DFT results

- hydrogen-covered Al$_{0.25}$Ga$_{0.75}$N(0001), reaction Mg(C5H5)2(g) + H* → MgC5H5* + C5H6(g) (exchange with a surface group; the molecule's C atom bonds to the surface group's H atom, and the rest of the molecule stays on the surface) at a surface Ga atom, H coverage of 3/4 monolayer, surface supercell of 1.04 nm²: ωB97M-V//r2SCAN+rVV10 (remark: not checked against measurements; one random arrangement of the alloy; other bonds change too) reaction energy (from the separated reactants to the separated products) 0.60 eV, reaction energy (from the separated reactants to the adsorbed products, before desorption) -0.29 eV, desorption energy of the gaseous product 0.89 eV
- monoclinic HfO$_2$ (P2$_1$/c), O vacancy neighboring O-site N, charge 0, spin 1/2, on the O site with 4 Hf at a mean 2.20 Å and the O site with 3 Hf at a mean 2.08 Å, about C1 symmetry, nucleus: Hf with 5 O at 2.05 to 2.25 Å and 1 N at 2.08 Å, 3.44 Å from the atom with the most spin: DFT-HSE06 net spin on the atom (in its Voronoi cell) 0.172 electrons, net s spin on the atom (in its PAW sphere) 0.001 electrons, net p spin on the atom (in its PAW sphere) 0.004 electrons, net d spin on the atom (in its PAW sphere) 0.077 electrons
- Cs single atom on suspended monolayer h-BN with a single V_B defect, TS for passing through the sheet: r2SCAN+rVV10 distance from the sheet's mid-plane 0.21 Å, Bader charge of Cs 0.89 e, Hirshfeld moment of Cs 0.20 μB, net spin moment 2 μB, shortest Cs-N distance 2.46 Å, shortest Cs-B distance 2.74 Å
- low-density a-InGaZnO$_4$ model with ρ = 4.75 g·cm⁻³, O atom (bonded to 1 In, 1 Ga and 1 Zn at 1.82 to 2.13 Å) (the higher in coupling of 2 such), quenched, defect-free, sample ID 2: DFT-r2SCAN (remark: such values missed their lab check; a learned potential made the glass) quadrupole coupling C_Q of ¹⁷O 5.40 MHz, field-gradient asymmetry η 0.47
- gas-phase reaction PbCl4 → PbCl3 + Cl: a collision-limit estimate on r2SCAN-D4//PBE0-D3(BJ) (remark: not checked against measurements) log10 of an upper bound on the high-pressure rate constant in s⁻¹ (200 °C) -8.6, log10 of an upper bound on the high-pressure rate constant in s⁻¹ (300 °C) -4.0, log10 of an upper bound on the high-pressure rate constant in s⁻¹ (400 °C) -0.8
- gaseous GeCl(OH), name: chloro(hydroxo)germanium: ωB97X-D3(BJ) Hirshfeld charge on the Ge atom 0.40 e, Hirshfeld charge on the Cl atom -0.23 e, Hirshfeld charge on the hydroxo ligand -0.17 e
- W (Pm-3n), H in an interstitial position, p(H$_2$) = 1 bar, compound formation neglected: RPBE on rescaled r2SCAN geometries log10 of the solubility in H atoms per host atom (100 °C) -12.6, log10 of the solubility in H atoms per host atom (400 °C) -8.4, log10 of the solubility in H atoms per host atom (800 °C) -6.4
- clean RuAl(110) surface, F atom (in C4F3; bonded to C; F-C 1.31 Å; one of 2 alike) of reacted hexafluorobutadiene (split into 3 × F (on Al and Ru) and C4F3 (on Al and Ru)), coverage 1.00 × 10¹⁴ cm⁻²: RPBE ΔSCF on r2SCAN+rVV10 geometries (remark: not checked against measurements; other products may be lower) core-level F 1s binding-energy shift (relative to F bonded to C in gaseous C4F6, 1.31 Å from its heavy neighbour, after adding the adsorbate-free surface's work function) -2.55 eV
- BN (F-43m), Sc replacing B at the coherent twin interface with (111) twin plane, ortho-twin, in the 0 charge state: DFT-r2SCAN Bader charge of Sc (on the site nearest the fault plane) 1.78 e, distance from Sc to its nearest atom (on the site nearest the fault plane) 1.876 Å, Bader charge of Sc (far from the fault) 1.78 e, distance from Sc to its nearest atom (far from the fault) 1.879 Å, relaxation volume (far from the fault) 13.6 Å³
- the transition state of the gas-phase addition RuOF4 + HCl → Ru(OH)ClF4, triplet path: ωB97X-D3(BJ) (remark: spin-contaminated) magnitude of the imaginary frequency 962 cm-1, total Hirshfeld charge on the first reactant's atoms -0.10 e, net spin population on the first reactant's atoms 1.99
- the aqueous conversion of [FeCl4]⁻ (tetrahedral, sextet) to [FeCl4(H2O)]⁻ (trigonal bipyramidal, sextet), balanced by liquid water: PBE0-D3(BJ)/SMD//B3LYP-D4 with no outer waters (remark: not checked against measurements) standard Gibbs energy change at 25 °C 29.4 kJ/mol
- amorphous Ta$_2$O$_5$ with 4.7 OH/nm², reaction O-H* + MoO2Cl2 → O-MoO2Cl* + HCl, 1.27 nm² of surface per supercell: r2SCAN+rVV10 (remark: this method missed its lab check on barriers; a higher saddle may lie on the way; a lower path may exist; a proton moves first, over the path's highest saddle; one patch of a glass that a learned potential made; other bonds change too; the slab has a lower form) transition-state energy (relative to the separated reactants, after a proton's move) -1.25 eV
- reaction Rh(acac)(CO)2* + O* → Rh(CH3C(O)CHC(CH2)O)(CO)2* + OH* on Rh(211), acac: acetylacetonate: optB88-vdW//rev-vdW-DF2 (remark: this method puts whole depositions too far uphill) reaction energy (each species adsorbed separately) -0.31 eV
- OH* → H* + O* on Mo(321): RPBE//rev-vdW-DF2 activation barrier from the adsorbed reactant 1.02 eV
- the reaction CH2CHC(O)CHCHCHC* + O* → CH2CHC(O)CHCCHC* + OH* on Ni(111): rev-vdW-DF2 (remark: this method missed its lab check; close to its periodic image, so may depend on the cell's size) activation barrier from the separately adsorbed reactants 1.48 eV
- methylated amorphous SiO2 (a model of SiOCH), with 2.8 Si-CH3 and 1.4 OH per nm², reaction [C4H10O3Si]H* + Ru(EtCp)2 → [C4H10O3Si]Ru(EtCp)* + EtCpH (Ru(EtCp)2 = bis(ethylcyclopentadienyl)ruthenium) at a full inhibitor layer of butyltrihydroxysilane (bound by Si(nBu)(OH)3 → SiC4H11O3* + H*; 2.8 per nm²), 1.45 nm² cell, gas at 10 Pa: transition-state theory on rev-vdW-DF2//r2SCAN+rVV10 (remark: not checked against measurements; one patch of a glass that a learned potential made; the slab may have a lower form; with estimated vibrations) Arrhenius activation energy of the reaction from the adsorbed state (250 °C) 2.30 eV, log10 of the rate constant of the reaction from the adsorbed state in s⁻¹ (250 °C) -8.9, log10 of the reverse rate constant in s⁻¹ (250 °C) 5.4, Arrhenius activation energy of desorption of the gaseous product (250 °C) 1.41 eV, log10 of the rate constant of desorption of the gaseous product in s⁻¹ (250 °C) 5.7, log10 of the reaction probability per collision (250 °C) -21.1